Simulation summary

TS2 (aqueous Si–Ge cleavage by HF<sub>2</sub>⁻, SiH(OH)<sub>2</sub>-GeH<sub>3</sub> cluster model of SiGe), 3 further explicit waters, etchant at 1 mol/L, associative path; at this point: Si-Ge breaks; ωB97M-V/SMD//B3LYP-D4; Si-Ge Wiberg bond order (bond to the leaving group) 0.32; intrinsic atomic orbital charge on the central Si 1.61 e; intrinsic atomic orbital charge on the leaving Ge -0.30 e
first transition state in the aqueous oxidation of the Si-Ge bond of SiH-Ge at a corner of a ten-atom cage cut from silicon and capped with H, as on a (111) face, with Si elsewhere (a cluster model of SiGe) by H2O2, 3 further explicit waters, etchant at 1 mol/L, multistep oxidation; at this point: Si-O forms and 2 H transfers; ωB97M-V/SMD//B3LYP-D4; Si-Ge Wiberg bond order (bond to the leaving group) 0.71; intrinsic atomic orbital charge on the central Si 0.37 e; intrinsic atomic orbital charge on the leaving Ge -0.11 e; Si-O Wiberg bond order (forming bond) 0.33
the first intermediate in the aqueous cleavage of the Si-Ge bond of Si(OH)3-GeH3 (a cluster model of SiGe) by OH⁻, 3 further explicit waters, etchant at 1 mol/L, associative path; at this point: adduct; ωB97M-V/SMD//B3LYP-D4; Si-Ge Wiberg bond order (bond to the leaving group) 0.70; intrinsic atomic orbital charge on the central Si 1.63 e; intrinsic atomic orbital charge on the leaving Ge -0.03 e
second intermediate in the aqueous cleavage of the Si-Ge bond of SiF3-GeH3 (a cluster model of SiGe) by F⁻, 3 further explicit waters, etchant at 1 mol/L, associative path; at this point: adduct; ωB97M-V/SMD//B3LYP-D4; Si-Ge Wiberg bond order (bond to the leaving group) 0.78; intrinsic atomic orbital charge on the central Si 1.74 e; intrinsic atomic orbital charge on the leaving Ge 0.01 e; Si-O Wiberg bond order (new bond) 0.34